Computed values

the reaction MoI4* → MoI3* + I* on Si-terminated Mo3Si(110) precovered with 3.7 N(CH3)2 per nm², 1.35 nm² cell by harmonic transition-state theory on rev-vdW-DF2 (remark: this method missed its lab check on clean surfaces' barriers; the barrier may be too high, as the path starts above the reactants' lowest state; the layer rearranges into a higher form than its reference, and a lower one may exist; the search may have missed a lower arrangement of the layer; any barrier to entering the layer is left out; may be too fast, as any rise to the separated fragments isn't counted) → log10 of the reactive uptake coefficient at 300 °C, excluding site blocking by the layer -1.7
BiSbTe3 in No. 10, beryllium on the antimony site, an ordered alloy by r²SCAN+rVV10 → Bader charge on Be for defect charge state q = -1 1.55 e
initially bare rutile SnO2(110), after replacing 0.8 O per nm² by S, 1.29 nm² cell by r²SCAN+rVV10 (remark: from a provisional projection; sensitive to the slab's thickness) → ⟨ICOHP⟩ of S–Sn bonds, added S bound to 2 Sn -5.43 eV, ⟨ICOBI⟩(S–Sn), added S, CN_Sn = 2 0.80
NH2NH adsorbed on Ir(211) precovered with 9.1 NH per nm², 1.09 nm² cell by rev-vdW-DF2 (remark: the layer rearranges into a higher form than its reference, and a lower one may exist) → Bader charge on the adsorbate (net) -0.20 e, adsorption-induced work function shift Δφ -0.02 eV, highest unscaled harmonic adsorbate frequency ω_max 3343 1/cm
aqueous cleavage of the Ge-O bond of Ge(GeH3)2(OH)-OGeH3 (a cluster model of germanium's native oxide) by HF with H3O⁺, 3 further explicit waters, etchant at 1 mol/L, its parts already together, an alternative to the lowest path found, associative path by LC-ωPBE-D3(BJ)/SMD//B3LYP-D4 (remark: this method missed its lab check) → activation free energy at 25 °C (largest rise from the reactants or any earlier minimum) 20.9 kJ/mol
reaction Al(N(CH3)2)2(Cp)* → Al(N(CH3)2)(Cp)* + N(CH3)2* on Al/Cu-terminated η2-CuAl(001) (axes b < c < a) by harmonic transition-state theory on RPBE//rev-vdW-DF2 (remark: an adsorbate's ring lies on the surface, and has nearly left its metal) → log10 of the forward rate constant in s⁻¹ at 200 °C 11.7, log10 of the forward rate constant in s⁻¹ at 300 °C 12.4, log10 of the forward rate constant in s⁻¹ at 400 °C 12.8
low-cristobalite SiO2(101) (single-silanol coverage: 4.9 nm⁻²), band of the O-H stretch of OH bonded to La (one mode per cell) at the reacting site before the step La-O-H* + HfCl4 → La-O-HfCl3* + HCl (earlier: LaCp3 binds at O-H and loses Cp as CpH, then H2O replaces the grafted group's Cp with OH, releasing CpH (twice)), 1.6 nm² cell by PBEsol (remark: such values missed their lab check in r2SCAN+rVV10; other bonds also changed, which the equation doesn't show) → ν̃_harm 3762 1/cm
amorphous-phase In2O3, In atom (with a share of the trapped electrons; neighbours O at 2.16, 2.16, 2.26, 2.37 and 2.58 Å; nearest metal In at 2.86 Å; 3.84 Å from the defect) at interstitial H (charge -1; as a hydroxyl; nearest metals In at 2.4 Å, In at 2.5 Å, In at 2.7 Å, In at 2.9 Å and In at 2.9 Å) by r2SCAN (remark: such values missed their lab check, which had only other elements; a learned potential made the glass; it may ionize in a larger cell; metals trap two of the electrons, and in HSE06 such forms are almost never as stable as charge +1; includes a lasting rearrangement of the glass) → ¹¹⁵In C_Q 221 MHz, η (EFG) 0.19
HfO2 in Pca21, Sc on Hf's site next to a vacancy of O, charge +2, spin 1/2, on the O site with 3 Hf at a mean 2.10 Å, about C1 symmetry, nucleus: O with 3 Hf at 2.10 to 2.14 Å, 2.59 Å from the atom with the most spin by DD-PBE0 on HSE06 geometries (remark: the electron may be partly the host's own) → isotropic ¹⁷O hyperfine constant A_iso -6.34 MHz, axial component of the ¹⁷O hyperfine tensor, (A∥ − A_iso)/2 -6.80 MHz, electric quadrupole interaction constant eQV_zz/h of O-17 1.12 MHz, spin density integrated over the atom's Voronoi cell 0.037 electrons
polar orthorhombic (Pca21) ZrO2 with uncompensated vacancies on 1.56% of the O sites, (001) film at -2% biaxial strain, Zr32O63 cell, uniform polarization reversal through the tetragonal structure by PBEsol (remark: not checked against measurements) → polarisation switching barrier 41.2 meV per formula unit, end-point energy difference of the switching path (final minus initial) at fixed dopant arrangement 0.1 meV per formula unit, half of the polarisation reversal 2P_s along the c-axis 61.6 μC/cm²
alpha-quartz germanium dioxide in No. 152, phosphorus–aluminum complex (P_Ge–Al_Ge), charge 0, atom: P with 4 O at 1.50 to 1.56 Å, part of the defect by r²SCAN ΔSCF (remark: such values missed their lab check, which had only other elements) → P 2p binding energy minus that of phosphorus substituting for germanium in charge state +1 -0.88 eV, initial-state component of the P 2p XPS chemical shift, referenced to phosphorus substituting for germanium in the +1 charge state -0.94 eV, final-state contribution to the P 2p core-level shift relative to P on the Ge site in charge state +1 0.06 eV
fluorinated m-HfO2(-111) with 18.3 F/nm², reaction Hf(CF3COO)3* + F* + CF3COOH(g) → Hf(CF3COO)4* + HF(g) at a top Hf atom (originally bonded to 6 F; already out on the surface, 6.3 Å from its lattice site), in a rebuilt form of the surface, 1.31 nm² cell by RPBE//r²SCAN+rVV10 (remark: not checked against measurements; crowded by its periodic images; includes a rearrangement of the surface; the surface has many rebuilt forms, and lower ones may exist; the surface is metastable, as it has a lower form) → energy change on ligand uptake 0.94 eV
Mg-doped wurtzite ZnS with Mg on 50% of cation sites, stress-free, one quasi-random Zn24Mg24S48 cell by r2SCAN (remark: not checked against measurements) → clamped static relative permittivity perpendicular to the c axis 7.25, static k value along c at fixed strain 7.74, basal-plane high-frequency permittivity ε_∞,11, 3 ∥ c 4.48, high-frequency dielectric constant parallel to the c axis 4.57
C_O + H near the interface of amorphous Al2O3 on amorphous InGa3Zn2O8, 5.9 Å into the amorphous InGa3Zn2O8 from interface 1 by TASK (remark: one site in one model; a metastable level in HSE06; the glass itself may hold the carrier; includes a wider rearrangement of the stack; the same calculation in HSE06 missed its lab check) → (+3/+2) charge transition level above the VBM of amorphous InGa3Zn2O8 2.20 eV
zincblende Si0.5Ge0.5, tungsten interstitial, an ordered alloy, charge +1, spin 1/2, about C3v symmetry, nucleus: Si with 4 Ge at 2.40 to 2.51 Å and 1 W at 2.44 Å, 2.44 Å from the atom with the most spin, mean of 3 alike by HSE06 (remark: sensitive to the k-mesh; the isotropic part lacks core polarization) → eigenvalue of A(²⁹Si) closest to zero 5.93 MHz, middle principal silicon-29 HFC value by magnitude 9.01 MHz, largest-magnitude principal value of the ²⁹Si hyperfine tensor 9.16 MHz
bare m-ZrO2(-111), reaction TiCl3* → TiCl2* + Cl* (further dissociation; following TiCl4 → TiCl3* + Cl*; the grafted Ti is bonded to two O of the surface), 1.33 nm² cell by r²SCAN+rVV10 → Bader charge of reacting O (TS) -1.32 e, Bader charge of reacting Zr (TS) 2.65 e, Bader charge of reacting Ti (TS) 2.15 e, Bader charge of reacting Cl (TS) -0.70 e
alpha-iron, hafnium at a substitutional site by PBEsol (remark: the same calculation in RPBE missed its lab check) → trace of the relaxation volume tensor 9.1 Å3, rate of change of formation energy with (110) in-plane biaxial tensile strain -159 meV/%, ∂E_form/∂ε for [100] uniaxial loading with free lateral relaxation, tensile strain positive -39 meV/%
CNH2* → NH2* + C* step on the mixed Mo/Si-terminated (110) surface of tetragonal MoSi2 by harmonic transition-state theory on r²SCAN+rVV10//rev-vdW-DF2 (remark: the same calculation in rev-vdW-DF2 missed its lab check on barriers) → log10 of the forward rate constant in s⁻¹ at 200 °C -0.4, log10 of the forward rate constant in s⁻¹ at 300 °C 2.1, log10 of the forward rate constant in s⁻¹ at 400 °C 3.9, log10 of the reverse rate coefficient in s⁻¹ per surface site at 300 °C, for unit coverages of the reacting species -1.1
pristine Co(0001), ordered monolayer of the alkyne C12H5F17 (R-C≡CH → RCC* + ½ H2, R = 1H,1H,2H,2H-perfluorodecyl), 2.72 molecules per nm², 1 per cell by rev-vdW-DF2 → no. of gauche bonds in tails 0 per cell, mean count of surface attachment bonds 6 per molecule, mean bonding distance between carbon in the molecule and cobalt in the surface 1.99 angstrom
(100)-oriented LiF surface, ligand transfer F* + CH3OH → OCH3* + HF, which hands OCH3 to a top Li atom (originally bonded to 5 F), 1.18 nm² cell by HSE06-D3(BJ)//r²SCAN+rVV10 (remark: not checked against measurements) → energy of adsorption before the reaction step (negative if bound) -0.46 eV, overall reaction energy, separated reactants to separated products 0.89 eV, reaction energy from the separated reactants to the adsorbed products, before desorption 0.46 eV, energy to desorb the gaseous product 0.43 eV
(V_S + H) complex near the h-BN/monolayer-MoS2 interface, 1.5 Å into the monolayer MoS2 from interface 1 by HSE06+D3(BJ) (remark: one site in one model; includes a wider rearrangement of the stack; not checked against measurements) → dissociation energy for release of a free H atom, defect charge q = -2 in both initial and final states 2.49 eV
diamond cubic silicon, platinum–gallium complex (Pt_Si–Ga_Si), charge 0, spin 1/2, about Cs symmetry, nucleus: Pt with 3 Si at 2.33 to 2.35 Å and 1 Ga at 2.50 Å, part of the defect and with the most spin by HSE06 (remark: transition-metal guests' couplings missed their lab check; much of the isotropic part may be the PAW potential's error; the orbital term is left out, and may be large) → ¹⁹⁵Pt principal hyperfine coupling constant (smallest in magnitude) 211 MHz, intermediate-magnitude principal value of the ¹⁹⁵Pt hyperfine tensor -605 MHz, ¹⁹⁵Pt principal hyperfine coupling constant (largest in magnitude) -641 MHz, ¹⁹⁵Pt isotropic hyperfine constant from core spin polarization -107 MHz
near-interface Si dangling bond with three O neighbours in SiO2 on the polar 4H-SiC surfaces, 4.6 Å into the amorphous SiO2 from interface 1, the Si face, (0001), of 4H-SiC against SiO2, total charge +1, reaction: Si-H → bare Si + H on a nearby anion by HISS + transition-state theory with a kT/h prefactor (remark: one path at one site in one model; the products have a lower arrangement; the same calculation in HSE06 missed its lab check) → decadic logarithm of the ZPVE-corrected rate constant of the reverse reaction in s⁻¹ at 125 °C 5.2, decadic logarithm of the ZPVE-corrected rate constant of the reverse reaction in s⁻¹ at 400 °C 8.6
In-Ga-O in the amorphous phase (In:Ga at. ratio 3:1), O atom (bonded to 2 In and 1 Ga; 3.75 Å from the defect) at interstitial H (charge -1; as a hydroxyl; nearest metals In at 2.5 Å, In at 2.6 Å, In at 2.8 Å, In at 3.0 Å and In at 3.3 Å) by r2SCAN (remark: such values missed their lab check; a learned potential made the glass; it may ionize in a larger cell; metals trap two of the electrons, and in HSE06 such forms are almost never as stable as charge +1) → electric quadrupole coupling constant C_Q of the O-17 nucleus 3.95 MHz, η (EFG) 0.64